DFT results

r²SCAN+rVV10 with independent particles and HSE06's gap, at 360 nm run on triclinic SiBr2Cl4 (space group P1), gap: HSE06, wavelength: 360, thickness: 500 finished: n(360 nm) = 1.71, birefringence at 360 nm = 0.236